DFT results

Crystal & Symmetry & System & Functional & Remark & Depth of the highest filled level below the vacuum level (on the side cut with O outermost) [eV] & Depth of the highest filled level below the vacuum level (on the side cut with Si outermost) [eV] \\
\hline
(01$\bar{1}$2) SiO$_2$ surface & P3$_1$21 & α-quartz structure, 16.0 Å slab, relaxed in the 1×1 cell, cut between atomic planes 0.23 Å apart, with O outermost on one side and Si on the other & DFT-r2SCAN & a lower magnetic state may have been missed; may depend on the slab's thickness; the slab may have begun to change phase, so it may depend on the thickness; the clean faces are a reconstruction, which may need heat to form; the indices depend on the axes' setting, which may be turned 180° about c from the usual one; may be a surface state & 8.21 & 8.12 \\